First-principles data

r²SCAN gives IrPdCuSn (space group F-43m, #216) a perceptual lightness L* of 77, a CIE 1976 a* coordinate of -4, a yellowness (b*) of 9 and a colour coordinate C* (CIELAB) of 10. r²SCAN predicts that Co₂ZnGa (space group I4/mmm, #139) has a R at λ = 450 nm of 47 %, a R at λ = 550 nm of 53 %, a R at λ = 633 nm of 54 % and a R at λ = 650 nm of 54 %. r2SCAN+rVV10 gives Rh₂S₂BrCl (space group Cm, #8) a hole effective mass at 14 degrees from the crystallographic a direction of 1.0 m0, a hole effective mass along the b axis of 1.8 m0 and a hole effective mass at 14° from the normal to the ab plane of 3.8 m0. r²SCAN predicts that LiCaAlN2 (space group P21/c) has an abs(CQ) for Ca of 3.05 MHz, a highest-frequency Ca NQR line of 0.641 MHz, a main component Vzz of the EFG tensor at Al of -1.03 ×10²¹ V/m², an EFG asymmetry parameter η at the Al site of 0.55, an abs(CQ) for Al of 3.63 MHz and a highest-frequency Al NQR line of 1.04 MHz. r²SCAN predicts that EuPb3 (space group Pm-3m) has a relative change in magnetic moment per unit volumetric strain, (dM/M)/(dV/V) of 0.02 and a bulk modulus of 43.4 GPa. r²SCAN predicts that TiPd₂Au (space group Pmmn, #59) (remark: metallic, and in good metals electrons carry most of the heat) has a Pugh's ratio B/G of 3.08, a longitudinal wave speed cL of 4.65 km s⁻¹, a shear wave velocity of 2.21 km s⁻¹, an average acoustic velocity of 2.49 km s⁻¹, a θD of 298 K and a minimum lattice contribution to the thermal conductivity of 0.81 W/(m K). r²SCAN predicts that CaMgAuAl (space group C2/m) has a number of electrons in occupied 5d states per Au atom of 9.7, an occupied Au 5d band center relative to the Fermi level of -5.33 eV, a number of electrons in occupied 3p states per Al atom of 2.8 and an occupied Al 3p band center relative to the Fermi level of -2.68 eV. r²SCAN predicts that Mg₈Ir₂Au (space group C2/m, #12) has a ρλ figure of merit along the worst transport axis of 20.0 ×10⁻¹⁶ Ω m². r²SCAN predicts that Sr₂Pd₆Ge (space group Fm-3m, #225) has an interband part of Im ε(ω) at a photon energy of 0.5 eV of 62, an interband part of Im ε(ω) at a photon energy of 0.75 eV of 44, an interband part of Im ε(ω) at a photon energy of 1 eV of 37, an interband part of Im ε(ω) at a photon energy of 1.25 eV of 28, an interband part of Im ε(ω) at a photon energy of 1.5 eV of 18 and an interband part of Im ε(ω) at a photon energy of 2 eV of 17. r2SCAN+rVV10 gives K2Nb3Cl9 (space group C2/m) a cell volume per atom of 24.8 Å³ per atom. r²SCAN predicts that Ti6CuSb2 (space group P-62m) has a shortest Ti–Cu bond length of 2.47 angstrom and a shortest Ti–Sb bond length of 2.80 angstrom. r²SCAN predicts that NaAmP₂S₆ (space group P-1, #2) has an electron DOS mass mde of 6.3 m0, a NC (300 K) of 4e+20 cm⁻³, an energy difference from the first conduction band to the next with the same spin of 0.00 eV, an energy of the opposite-spin conduction band minimum above the CBM of 2.59 eV, a valence-band hole effective mass of 3.0 m0 and a hole DOS effective mass of 2.5 m0. r²SCAN gives La2Pd3Al4Si (space group P-4m2) an optical absorption per unit volume of a small spherical particle in water between 400 and 700 nm of 21 μm²/μm³ and an optical absorption per unit volume of a small spherical particle in water between 700 and 1350 nm of 6.1 μm²/μm³. r²SCAN gives SrTi₂As₂O (space group P4/mmm, #123) a largest sphere-integrated spin magnetic moment of 0.41 μB. r²SCAN predicts that HfRhPdCu (space group Pmmm) has an abs(CQ) for Cu of 16.0 MHz and a highest-frequency Cu NQR line of 8.22 MHz. HSE06 gives RaPa₂S₅ (space group I4/mcm, #140) a computed band-gap energy of 0.70 eV.